According to HSE06 hybrid DFT, the monoclinic In3GaPAs3(010) surface (Cm, #8) (d_slab = 4.2 Å) has a computed smallest direct gap of 2.429 eV.
According to HISS, a neutral gallium-on-magnesium antisite (GaMg) (13-fold site) in hexagonal Mg6CuGa2 (P-62m, #189) (cell size N_atoms = 27) has a density of states within about 0.4 eV of the Fermi level of 0.314 states/eV per atom.
According to HSE06 hybrid DFT, a neutral Pt-on-Ir antisite in Sc4IrPt2Zn (R-3m) (32-atom cell, from the pure elements) (remark: doubtful: it includes the strain energy of another functional's geometry) has a defect formation energy of -0.4 eV.
According to HSE12s, a neutral iridium vacancy (VIr) in trigonal LaIr2O6 (P-31m, #162) (cell size N_atoms = 27) (remark: doubtful) has a net spin moment of the cell of 6 μB and a largest spin moment on one atom of 1.449 μB.
At the mBEEF level, a neutral lead vacancy (VPb) (site 1 of 3) in monoclinic Pb3Cd3S4Se2 (Cm, #8) (36-atom cell, μi = μi(pure element)) (remark: doubtful: it includes the strain energy of another functional's geometry) shows a defect formation energy of 2.3 eV.
At the HSE06+D3(BJ) level, a 2D form of monoclinic TiMoSe4 (C2/m, #12) (1L) (remark: doubtful: it includes the strain energy of another functional's geometry) shows an energy of formation of -0.7 eV/atom.
According to r2SCAN meta-GGA, tetragonal RuIr2Co (P4/mmm, #123) (remark: doubtful) has an elastic constant C44 of 236.6 GPa, a Poisson's ratio (Hill average) of 0.244, a longitudinal speed of sound in a polycrystal of 5.754 km/s, a transverse speed of sound in a polycrystal of 3.347 km/s and an elastic Debye temperature of 467.0 K.
At the HISS level, the monoclinic LiVTiSe4(010) surface (Cm, #8) (d_slab = 6.9 Å) (remark: doubtful: this k-mesh is coarse for a metal) shows an ionization energy of 6.6 eV.
According to r2SCAN meta-GGA, a neutral silver vacancy (VAg) (next to 9 Ag and 3 In) in trigonal Au3Ag5In4 (P3m1, #156) (cell size N_atoms = 48) has a density of states within about 0.4 eV of the Fermi level of 0.286 states/eV per atom.
According to r2SCAN meta-GGA, the (110) surface of CsNa2Bi (Fm-3m) (8.6 Å film) has a mean distance to the nearest neighbour of 3.405 Å, a distance between the film's outermost nuclei of 6.632 Å and a shortest distance between two atoms of 3.195 Å.
According to SevenNet-l3i5 (machine-learned potential), Fe6Ga2Al (C2/m) (remark: without LO-TO splitting) has a top optical phonon of 303 cm-1.
At the SevenNet-l3i5 (machine-learned potential) level, rhombohedral Co2Pd3 (R-3m, #166) shows a volume of 14 Å³/atom.
According to r2SCAN meta-GGA, triclinic CsNiAs (P-1, #2) has a volume of 30 Å³/atom.
According to HSE06 hybrid DFT, the tetragonal Ca4FeO5(100) surface (I4/m, #87) (d_slab = 14.7 Å) has a computed band gap of 2.1 eV.
At the r2SCAN+D3(BJ) level, RbKGeF6 (P3m1) shows a bulk modulus of 36 GPa.
According to BEEF-vdW, a neutral cobalt vacancy (VCo) (site 2 of 2) in rhombohedral SrCo4O8 (R-3m, #166) (26-atom cell, μi = μi(pure element)) (remark: doubtful: it includes the strain energy of another functional's geometry) has a defect formation energy of 4.5 eV.
At the r2SCAN+D3(BJ) level, Te substituting for Se (3-fold site) in Bi10Se3 (R-3m) (1 in 12) shows a substitution energy of 0.2 eV.
At the r2SCAN meta-GGA level, the hexagonal Sc2ZrO(11-20) surface (P63/mmc, #194) (d_slab = 4.7 Å) shows a surface energy of 1.5 J/m2.
At the DFT (PBEsol) level, hexagonal lithium cesium molybdate (P63, #173) shows a volume of 19 Å³/atom.
According to PET-OMat-S (machine-learned potential), Ga substituting for Zn (site 2 of 2) in CdHgZnS3 (Pmm2) (1 in 4) has a substitution energy of 0.5 eV.
At the HSE06 hybrid DFT level, the (11-20) surface of PtNi3Cu2Al4 (P3m1) (4.0 Å film) shows a work function of 4.6 eV.
According to DFT (PBEsol), a neutral vanadium-on-nickel antisite in tetragonal V2NiAu (P4/mmm, #123) (cell size N_atoms = 32) has a density of states within about 0.4 eV of the Fermi level of 1.071 states/eV per atom, a spin polarisation near the Fermi level of 0.03 % and a largest spin moment on one atom of 0.273 μB.
According to PET-OMat-S (machine-learned potential), a bismuth-for-titanium substitution (BiTi) in C54 titanium disilicide (1 in every 12 substituted) has a substitution energy of 5.9 eV.
At the r2SCAN meta-GGA level, a slab cut parallel to the (001) plane of Li2CuSn2 (approximately 10 Å thick) shows a work function of 3.9 eV.
According to r2SCAN+SOC, trigonal Li2BaSrBi2 (P-3m1, #164) (remark: doubtful: it includes the strain energy of another functional's geometry) has an energy of formation of -1.0 eV/atom.
According to PET-OMAD-S (machine-learned potential), Cu2HgSiS4 (I-42m) has a volume of 19 Å³/atom.
At the DFT (PBEsol) level, the (110) surface of Sr2PdAg (P4/mmm) (5.3 Å film) shows a work function of 2.3 eV.
According to HSEsol, the (010) surface of Sr5AgO6 (C2/m) (15.8 Å film) has a computed band gap of 0.0 eV.
At the r2SCAN+D3(BJ)-ATM level, a neutral rhodium-on-lanthanum antisite (RhLa) in cubic La4Rh3 (I-43d, #220) (cell size N_atoms = 28) shows a density of states within about 0.4 eV of the Fermi level of 0.593 states/eV per atom.
According to DFT (PBEsol), a neutral Al vacancy (site 1 of 3) in Al7P4Sb3 (R3) (42-atom cell, from the pure elements) has a defect formation energy of 4.3 eV.
At the PET-OMAD-S (machine-learned potential) level, Ag substituting for Mg in SrMgCu2Si2 (P-3m1) (1 in 4) shows a substitution energy of 0.6 eV.
At the DFT-LDA level, hexagonal Cs4RbKAs2 (P-6m2, #187) (remark: doubtful: the average over energy may be far from the value at the Fermi level itself, and can even change the other way) shows a density of states within about 0.4 eV of the Fermi level of 0.634 states/eV per atom.